First-principles data

Formula & Symmetry & Case & Functional & Result \\
\hline
LiAuH₂ & #166 & -1.5% [0001] uniaxial strain & r2SCAN & energy relative to the unstrained cell 0.755 meV/atom; uniaxial stress, positive in tension -1.426 GPa \\
ScAlPAs & #115 & - & PBEsol & mean electron mass 0.47 electron masses \\